Calculated properties

crystal & space group & system & functional & remark & result \\
\hline
perovskite-type BaZrO3 with 1 Ca on the Zr sublattice and 1 vacancy on the O sublattice per 8 formula units & - & lowest-energy ordering sampled, stress-free Pm structure, pseudocubic axes labeled so that a ≤ b ≤ c & DFT (LDA) & the same calculation in r2SCAN+rVV10 missed its lab check; the cell is polar, so this may be a frozen ferroelectric's response & soft-mode frequency along a 101 cm-1; soft-mode frequency along b 115 cm-1; soft-mode frequency along c 138 cm-1; soft-mode share of the ionic permittivity along a 0.18; soft-mode share of the ionic permittivity along b 0.15; soft-mode share of the ionic permittivity along c 0.21 \\
α-cristobalite SiO2(101) with 4.9 Q³ silanols/nm² & - & Cl atom (bonded to W; accepting an H bond from O; one of 2 alike) of intact adsorbed WCl5, surface concentration Γ = 0.61 nm⁻² & r2SCAN on r2SCAN+rVV10 geometries & - & Bader charge of Cl (ground state) -0.53 e; Bader charge of Cl (with the core hole, counting its charge) 0.08 e; adsorbate's gain of Bader electrons with the core hole (which overstates the charge transfer) 0.09 \\
CH3-precovered (5.9 nm⁻²), Si-terminated Mo3Si(110) with adsorbed MoF6 & - & 1.35 nm² surface supercell & rev-vdW-DF2 & this method missed its lab check on clean surfaces; the layer rearranges into a higher form than its reference, and a lower one may exist & adsorption energy (negative if bound) -1.60 eV; change in adsorption energy from the clean surface (positive if weaker) 0.37 eV \\
cubic RuTi & Pm-3m, no. 221 & N at a vacancy trap on the Ru sublattice, N coordination: 1 Ru + 4 Ti, incl. E_f of the Ru vacancy, μ_N from N2(g), μ_Ru from elemental Ru & DFT-r2SCAN & not checked against measurements & solution energy (without zero-point energy) 0.94 eV; solution energy (with zero-point energy) 0.97 eV \\
PtAl2 & Fm-3m & free-standing 0.49 nm thick (100) film, 3 atomic layers, both faces Al-terminated, 300 K, current along [001] & PBEsol on rescaled r2SCAN geometries & not checked against measurements & ballistic conductance per width 4.86 G₀/nm; ballistic conductance per cross-sectional area 0.766 ×10¹⁵ S/m²; ratio to the bulk's ballistic conductance per area 0.831; ratio to the bulk's conductivity (at the same constant relaxation time) 0.777 \\
reaction Ti(CH3)Cl3* + H* → TiCl3* + CH4* on the Si/Ti-terminated Ti5Si3(0001) surface & - & - & r2SCAN+rVV10//rev-vdW-DF2 & the same calculation in rev-vdW-DF2 missed its lab check; run without spin, with rev-vdW-DF2's change with spin added; the program warned about an electronic state; a much lower path may exist & activation barrier from the separately adsorbed reactants 2.12 eV \\
thermal ALD of NiAl on Al-terminated NiAl(100) from Ni(EtCp)2, then Al(CH3)2Cl, then H2 & - & doses: 10 Pa for 2 s then 100 Pa for 10 s then 100 Pa for 10 s, with 5 s purges & a mean-field microkinetic model on optB88-vdW//rev-vdW-DF2 (worse than guessing on published processes) & this model missed its lab check; the model has no sink for the precursor's carbon, so any that stays limits growth; the cycles deposit an excess of the co-reactant's metal, with solid C favoured; the co-reactant alone keeps depositing its own metal & net Al growth per cycle (400 °C) 2.2 atoms/nm²; net Ni growth per cycle (400 °C) 0.00 atoms/nm² \\
hexagonal Ge & P63/mmc, no. 194 & hexagonal-diamond structure, in tension along [0001], other stresses relaxed & DFT-PBEsol & the same calculation in r2SCAN missed its lab check & ideal tensile strength (first peak of the true stress) 14.0 GPa \\
gaseous PdMe2(PMe3) & - & name: dimethyl(trimethylphosphine)palladium & binary-encounter-Bethe (BEB) theory on G0W0 levels//ωB97X-D3(BJ) & not checked against measurements & total electron-impact ionization cross section at 8 eV 0.0937 Å²; total electron-impact ionization cross section at 10 eV 1.18 Å²; total electron-impact ionization cross section at 12 eV 2.67 Å²; total electron-impact ionization cross section at 15 eV 6.03 Å²; total electron-impact ionization cross section at 20 eV 12.4 Å²; total electron-impact ionization cross section at 30 eV 21.1 Å² \\
additional F atom in a-TaC & - & mean of the supercells, without zero-point correction & DFT-r2SCAN & not checked against measurements; the glass itself settled at a site, which makes this unsure; a most stable site has a host atom moved to another place, and a lower one may have been missed; a site's energy may be too low, if the glass itself settled; a learned potential made the glass & solution energy at the most stable site (per atom, from F2 gas) -4.12 eV \\
alpha-Al2O3 & R-3c & Ge on Al's site next to a vacancy of O, net spin 1 μB at charge +2 and 0 μB at charge +1 & DFT-HSE06 & one charge is never the lowest (negative U); such values missed their lab check & relaxation energy (charge +2, from the geometry of charge +1) 1.87 eV; Huang Rhys factor (charge +2, from the geometry of charge +1) 46; effective phonon energy (charge +2, along the +2/+1 configuration coordinate) 35 meV; relaxation energy (charge +1, from the geometry of charge +2) 1.80 eV; Huang Rhys factor (charge +1, from the geometry of charge +2) 53; effective phonon energy (charge +1, along the +2/+1 configuration coordinate) 29 meV \\
O interstitial near where Al2SiO5 meets the (0001) face of GaN & - & 0.0 Å into the amorphous Al2SiO5 from interface 2, the N face, (000-1), of GaN against Al2SiO5, bonded to 1 Al + 3 Ga at charge +2, bonded to 1 Ga + 2 Si at charge -2 & TASK & one site in one model; shallow levels aren't counted; includes a wider rearrangement of the stack; the defect moves or rebonds away from this site; its depth differs with its charge & stable charge with the Fermi level at the VBM of GaN 2 e; stable charge with the Fermi level at the CBM of GaN -2 e \\
AlP:Te (F-43m, [Te] = 1.5×10²¹ cm⁻³, 6.25% of the P sublattice) & - & neutral dopants in a periodic supercell, undoped r2SCAN lattice parameters, without SOC & LAK on r2SCAN geometries & the same calculation in HSE06 missed its lab check & calculated change in the band gap (undoped host with as many electrons in jellium) -0.013 eV; optical effective mass (undoped host with as many electrons in jellium) 0.483 m_e; unscreened plasma energy (undoped host with as many electrons in jellium) 2.08 eV \\
the reaction SiH2I2* → SiHI2* + H* on Si-terminated NiSi2(111) precovered with 7.8 CO per nm² & - & 1.15 nm² cell & optB88-vdW//rev-vdW-DF2 & the same calculation in rev-vdW-DF2 missed its lab check on clean surfaces' barriers; the layer has a lower arrangement that the search missed; the surface itself rearranges; counts from the reactant's rearranged layer; the top may be too high, as its layer is in a higher form than the reactant's; the layer is metastable & energy of the transition state relative to the gas-phase reactant 0.43 eV \\
amorphous In-Ga-O with In:Ga = 1:2 & - & Ga atom (bonded to 5 O; 3.36 Å from the defect) at an O vacancy holding one H (charge +1; as H on metal; the missing O was bonded to 1 In and 3 Ga; nearest metals Ga at 1.9 Å, Ga at 1.9 Å, Ga at 2.2 Å, In at 2.3 Å and Ga at 3.4 Å) & HSE06 on r2SCAN geometries & such values missed their lab check; a learned potential made the glass & quadrupole coupling C_Q of ⁷¹Ga 14.9 MHz \\
acetic acid adsorbed on fluorinated monoclinic ZrO2(001), with 7.5 bridging F per nm² & - & intact molecule, surface coverage 0.93 nm^-2 & r2SCAN+rVV10 & - & deformation energy of the surface 0.31 eV; deformation energy of the adsorbate 0.26 eV; interaction energy of the deformed adsorbate and surface -2.15 eV; nonlocal dispersion term of the adsorption energy -0.25 eV \\
β-CSi & - & boron-nitrogen pair (B_C–N_C), 3C polytype, charge +1, spin 1/2, about Cs symmetry, nucleus: Si with 3 C at 1.87 to 1.90 Å and 1 B at 1.98 Å, 1.98 Å from the atom with the most spin, mean of 2 alike & DFT-HSE06 & - & net spin on the atom (in its Voronoi cell) 0.080 electrons; net s spin on the atom (in its PAW sphere) 0.003 electrons; net p spin on the atom (in its PAW sphere) 0.046 electrons; net d spin on the atom (in its PAW sphere) 0.013 electrons \\
ferroelectric orthorhombic HfO2 & - & fluorine-vacancy pair (F_O–V_O), charge 0, spin 1/2, on the O site with 3 Hf at a mean 2.10 Å and the O site with 4 Hf at a mean 2.18 Å, about C1 symmetry, nucleus: Hf with 6 O at 2.06 to 2.22 Å, 3.25 Å from the atom with the most spin & r2SCAN on HSE06 geometries & hardly checked against measurements for such a metal; the electron may be partly the host's own; the orbital term is left out, and may be large; the isotropic part lacks core polarization & isotropic ¹⁷⁷Hf hyperfine coupling a -11.1 MHz; axial ¹⁷⁷Hf hyperfine coupling b (A∥ = a + 2b) 5.26 MHz \\
aqueous cleavage of the Si-Ge bond of Si(OH)2-Ge on an edge of a ten-atom cage cut from silicon and capped with H, as on a (100) face, with Si elsewhere (a cluster model of SiGe) by HF2⁻ & - & extra explicit waters: 3, etchant: 1 M, mechanism: associative & ωB97M-V/C-PCM//B3LYP-D4 & this method missed its lab check; the change with temperature is unreliable; ωB97M-V's barriers for Ge and SiGe are far above those from measured etch rates & log10 of the Eyring rate per bond in s⁻¹ (80 °C, 1 mol/L of etchant) 5.2 \\
GaN (0001) slab carrying 0.75 Cl per top Ga & - & etch step *GaCl2 + HCl(g) → *GaCl2-Cl + H (on 1 N), where Cl is shared with Ga and Ga (HCl splitting its H-Cl bond), surface unit cell of 1.05 nm² & r2SCAN+rVV10 & not checked against measurements; the polar slab has an unscreened field & adsorption energy before reaction (negative if bound) -0.20 eV; reaction energy (from the separated reactants to the product) 0.78 eV \\
interstitial Ga near the interface of amorphous Al2O3 on amorphous InGaZn4O7 & - & 0.2 Å into the amorphous Al2O3 from interface 1, bonded to 4 O at charge +3, bonded to 3 O + 2 Zn at charge +1, Fermi level at the VBM of amorphous InGaZn4O7, against α-Ga & HISS & one site in one model; a hybrid's energy for a metal is a doubtful reference; not checked against measurements & formation energy (charge +1) -2.16 eV \\
AlI3* dissociation to AlI2* and I* on the Al/Ir-terminated IrAl(110) surface at a preadsorbed Al coverage of 3.9 nm⁻² & - & 1.02 nm² surface supercell & rev-vdW-DF2 & - & Al-I distance in the transition state (breaking bond) 3.55 Å; magnitude of the transition state's imaginary frequency (rigid slab) 41 cm-1; net Bader charge on the adsorbate in the transition state -1.27 e; zero-point correction to the forward barrier -0.01 eV \\
amorphous indium gallium zinc oxide with an atomic ratio of In:Ga:Zn = 5:1:6 & - & H atom (neighbours In at 1.92 Å (which has 4 O), In at 2.16 Å (5 O); nearest O at 2.53 and 2.68 Å) at an O vacancy holding one H (charge 0; as H on metal; the missing O was bonded to 1 In, 1 Ga and 1 Zn; nearest metals Zn at 1.7 Å, Ga at 1.8 Å, In at 2.3 Å, Zn at 3.4 Å and Zn at 3.5 Å) & DFT-r2SCAN & a learned potential made the glass; it may ionize in a larger cell; this form is never the stable one in HSE06 & net s spin on the atom (in its PAW sphere) 0.018 electrons \\
cubic Si & Fd-3m, no. 227 & As interstitial at the perfect screw dislocation, Burgers vector 1/2⟨110⟩, line along ⟨110⟩, core structure: glide set, reconstructed with a double period, one defect per 15.4 Å of line & DFT-r2SCAN & - & distance from As to its nearest atom (in the bulk, charge 0) 2.26 Å; Löwdin charge of As (in the bulk, charge 0) -0.04 e; Hirshfeld moment of As (in the bulk, charge 0) 0.35 μB; relaxation volume (in the bulk, charge 0) 19.9 Å³ \\